{"formula": "trigonal Ga₄NP₂Sb", "sg": "P3m1", "xc": "MACE-MPA-0 (machine-learned potential)", "formation energy per atom [eV per atom]": -0.13}
{"formula": "tetragonal ZrNb₂N", "sg": "P4/nmm", "xc": "DFT-LDA", "remark": "doubtful: it includes the strain energy of another functional's geometry", "formation energy per atom [eV per atom]": -1.14}
{"formula": "Co3PtCu8Al2", "sg": "Pm", "xc": "HSE06 hybrid DFT", "remark": "doubtful: the cell isn't fully relaxed", "formation energy per atom [eV per atom]": -0.12}
{"formula": "ZrGe", "sg": "Pnma", "xc": "r2SCAN+SOC", "remark": "doubtful: it includes the strain energy of another functional's geometry", "formation energy per atom [eV per atom]": -0.88}
{"formula": "tetragonal CaCoNiSi₂", "sg": "I4̄m2", "xc": "PET-OMat-S (machine-learned potential)", "formation energy per atom [eV per atom]": -0.62}
{"formula": "monoclinic Cs₄CuAgAs₂", "sg": "C2/m", "xc": "PET-MAD-S 1.6 (machine-learned potential)", "formation energy per atom [eV per atom]": -0.45}
{"formula": "orthorhombic La₄PtNi₂Pd", "sg": "Pmm2", "xc": "optB88-vdW", "remark": "doubtful: it includes the strain energy of another functional's geometry", "formation energy per atom [eV per atom]": -0.73}
{"formula": "tetragonal NbW", "sg": "P4/nmm", "xc": "HSE06 hybrid DFT", "remark": "doubtful: it includes the strain energy of another functional's geometry", "formation energy per atom [eV per atom]": -0.05}
{"formula": "monoclinic SbNS", "sg": "P2₁/c", "xc": "rev-vdW-DF2", "formation energy per atom [eV per atom]": -0.12}
{"formula": "monoclinic ordered Ta₂.₅Nb₀.₅Te₄", "sg": "Pm", "xc": "OFR2", "remark": "doubtful: it includes the strain energy of another functional's geometry", "formation energy per atom [eV per atom]": -0.36}
{"formula": "tetragonal FeRhNi₂", "sg": "P4/mmm", "xc": "DFT (PBEsol)", "formation energy per atom [eV per atom]": -0.05}
{"formula": "monoclinic La₄AuBr₅", "sg": "C2/m", "xc": "OFR2", "remark": "doubtful: it includes the strain energy of another functional's geometry", "formation energy per atom [eV per atom]": -1.75}